DFT results

- the aqueous reaction Si(OCH3)(OSiH3)3 + H2O → Si(OH)(OCH3)(OSiH3)2 + SiH3(OH), undissociated molecules at 1 mol/L in pure water, no explicit solvent: PBE0-D3(BJ)/SMD//B3LYP-D4 (remark: checked against only a few measurements) Gibbs energy of reaction at 25 °C 6.6 kJ/mol
- aqueous reaction H2O + H16OSi10 (SMILES O[SiH]1[SiH]2[SiH2][SiH]3[SiH2][SiH]([SiH2]2)[SiH2][SiH]1[SiH2]3) → H16O2Si10 (SMILES O[Si]1(O)[SiH]2[SiH2][SiH]3[SiH2][SiH]([SiH2]2)[SiH2][SiH]1[SiH2]3) + H2, pure water as a continuum only, non-dissociated solutes at 1 mol/L: PBE0-D3(BJ)/SMD//B3LYP-D4 (remark: checked against only a few measurements) Gibbs energy of reaction at 25 °C -66.6 kJ/mol
- aqueous-phase reaction between H3PO4 and SiF(OH)2(NHSiH3) giving SiF(OH)2(OP(O)(OH)2) and SiH3(NH2), pure water as a continuum only, non-dissociated solutes at 1 mol/L: ωB97M-V/SMD//B3LYP-D4 (remark: checked against only a few measurements) Gibbs energy of reaction at 25 °C -22.2 kJ/mol, electronic energy of reaction -23.2 kJ/mol
- formation of CH3COOH and Si(OH)(AsH2)(SiH3)(OSiH3) from CH3C(O)OOH and Si(OH)(AsH2)(SiH3)2 in aqueous solution, pure water as a continuum only, non-dissociated solutes at 1 mol/L: ωB97M-V/SMD//B3LYP-D4 (remark: checked against only a few measurements) Gibbs energy of reaction at 25 °C -526.2 kJ/mol, electronic energy of reaction -534.9 kJ/mol